Computed values

- Sr6Ca7H26 (C2/m, No. 12): the RPA on formation and cohesion (on r²SCAN's orbitals) RPA atomization energy per atom 2.58 eV atom⁻¹, RPA-calculated E_form -0.51 eV atom⁻¹
- Ca3Pd4Si4 (Immm, No. 71): the RPA on formation and cohesion (on r²SCAN's orbitals) RPA atomization energy per atom 4.07 eV atom⁻¹, RPA-calculated E_form -0.723 eV atom⁻¹
- HfMoP (P-62m, No. 189): the RPA on formation and cohesion (on r²SCAN's orbitals) RPA atomization energy per atom 6.33 eV atom⁻¹, RPA-calculated E_form -0.982 eV atom⁻¹
- Pd6Au5Ge (Immm, No. 71): the RPA on formation and cohesion (on r²SCAN's orbitals) RPA atomization energy per atom 3.70 eV atom⁻¹, RPA-calculated E_form -0.22 eV atom⁻¹
- CaGaGeH (P3m1, No. 156): the RPA on formation and cohesion (on r²SCAN's orbitals) RPA atomization energy per atom 3.08 eV atom⁻¹, RPA-calculated E_form -0.46 eV atom⁻¹
- AuBe5-type ZrNi5 (F-43m): the RPA on formation and cohesion (on r²SCAN's orbitals) RPA atomization energy per atom 4.82 eV atom⁻¹
- alpha-Rh2O3: the RPA on formation and cohesion (on r²SCAN's orbitals) RPA atomization energy per atom 4.54 eV atom⁻¹, RPA-calculated E_form -0.81 eV atom⁻¹; vs experiment: Rh2O3 (phase not stated): formation enthalpy = -383 kJ/mol (298 K)
- ThCr2Si2-type YIr2Si2: the RPA on formation and cohesion (on r²SCAN's orbitals) RPA atomization energy per atom 6.63 eV atom⁻¹, RPA-calculated E_form -1.09 eV atom⁻¹
- Ca3(TeO3)2Br2 (C2/m): the RPA on formation and cohesion (on r²SCAN's orbitals) RPA atomization energy per atom 4.21 eV atom⁻¹, RPA-calculated E_form -2.20 eV atom⁻¹
- YHgIn (P63mc): the RPA on formation and cohesion (on r²SCAN's orbitals) RPA atomization energy per atom 2.98 eV atom⁻¹, RPA-calculated E_form -0.603 eV atom⁻¹
- Cu2SiS3 (Cmc21, No. 36): the RPA on formation and cohesion (on r²SCAN's orbitals) RPA atomization energy per atom 3.77 eV atom⁻¹, RPA-calculated E_form -0.58 eV atom⁻¹
- CoNiGa2 (P4/mmm, No. 123): the RPA on formation and cohesion (on r²SCAN's orbitals) RPA atomization energy per atom 3.78 eV atom⁻¹
- TiHg (P4/mmm): the RPA on formation and cohesion (on r²SCAN's orbitals) RPA atomization energy per atom 2.56 eV atom⁻¹
- Ca2Ga7Ge (P-4m2, No. 115): the RPA on formation and cohesion (on r²SCAN's orbitals) RPA atomization energy per atom 2.92 eV atom⁻¹, RPA-calculated E_form -0.32 eV atom⁻¹
- SrSi3 (I4/mmm, No. 139): the RPA on formation and cohesion (on r²SCAN's orbitals) RPA atomization energy per atom 3.86 eV atom⁻¹, RPA-calculated E_form -0.127 eV atom⁻¹
- Pt2In3 (P-3m1, No. 164): the RPA on formation and cohesion (on r²SCAN's orbitals) RPA atomization energy per atom 4.28 eV atom⁻¹